Calculated properties

monoclinic Ba8N2S [C2/m] by r2SCAN+rVV10 => states at the Fermi level per eV per atom of its element (Ba 5d) 0.17, states at the Fermi level per eV per atom of its element (N 2p) 0.019, states at the Fermi level per eV per atom of its element (S 3p) 0.014
cubic Ni9Co7 [Pm-3m] by r2SCAN => states at the Fermi level per eV per atom of its element (Co 3d) 0.96, states at the Fermi level per eV per atom of its element (Ni 3d) 0.85
monoclinic AlPd3Ti2 [P2/m] by r2SCAN => states at the Fermi level per eV per atom of its element (Ti 3d) 0.86, states at the Fermi level per eV per atom of its element (Pd 4d) 0.21, states at the Fermi level per eV per atom of its element (Al 3p) 0.25
FeCoPt6 [P4/mmm] by r2SCAN => states at the Fermi level per eV per atom of its element (Fe 3d) 0.50, states at the Fermi level per eV per atom of its element (Co 3d) 0.54, states at the Fermi level per eV per atom of its element (Pt 5d) 0.83
monoclinic Ga12FeMn [Pm] by r2SCAN => states at the Fermi level per eV per atom of its element (Mn 3d) 0.93, states at the Fermi level per eV per atom of its element (Fe 3d) 0.98, states at the Fermi level per eV per atom of its element (Ga 4s) 0.055, states at the Fermi level per eV per atom of its element (Ga 4p) 0.24
tetragonal ZrBaP [P4/nmm] by r2SCAN+rVV10 => states at the Fermi level per eV per atom of its element (Zr 4d) 0.76
monoclinic NpAgLi2Se4 [P2/m] by r2SCAN => states at the Fermi level per eV per atom of its element (Ag 4d) 0.39, states at the Fermi level per eV per atom of its element (Np 6d) 0.070, states at the Fermi level per eV per atom of its element (Np 5f) 0.39, states at the Fermi level per eV per atom of its element (Se 4p) 0.52